{"formula": "InSe(0001) (P63/mmc)/tetragonal AgInS2(101) junction", "xc": "r2SCAN+rVV10", "interface separation energy [J m-2]": 0.23, "shortest nearest-neighbour distance across the interface [Å]": 3.17, "interface dipole [eV]": -0.18}
{"formula": "Fm-3m Pd(111) on Pnma K2SO4(100)", "xc": "r2SCAN+rVV10", "remark": "this method failed a lab check: work of separation", "interface separation energy [J m-2]": 0.39}
{"formula": "orthorhombic ZrPtGe(001)/rhombohedral Ba2NF(0001) junction", "xc": "r2SCAN+rVV10", "remark": "this method failed a lab check: work of separation", "interface separation energy [J m-2]": 1.54}
{"formula": "monoclinic LaNbO4(010)/rhombohedral NaInSe2(01-12) junction", "xc": "r2SCAN+rVV10", "interface separation energy [J m-2]": 0.31, "shortest nearest-neighbour distance across the interface [Å]": 3.08, "interface dipole [eV]": 0.23}
{"formula": "cubic BaMoO3(100)/cubic InAs(100) junction", "xc": "r2SCAN+rVV10", "remark": "this method failed a lab check: work of separation", "interface separation energy [J m-2]": 1.03}
{"formula": "tetragonal AgInS2(110)/cubic BeTe(110) junction", "xc": "r2SCAN+rVV10", "interface separation work (W_sep) [J m-2]": 1.26, "smallest atom-to-atom distance between the two slabs [Å]": 2.04, "interface dipole [eV]": 0.10}
{"formula": "hexagonal WC(11-20)/tetragonal Ba3SiO5(110) junction", "xc": "r2SCAN+rVV10", "remark": "this method failed a lab check: work of separation", "interface separation energy [J m-2]": 1.89}
{"formula": "hexagonal Hf(0001)/tetragonal Cu2CdGeTe4(103) junction", "xc": "r2SCAN+rVV10", "remark": "this method failed a lab check: work of separation", "interface separation energy [J m-2]": 2.57}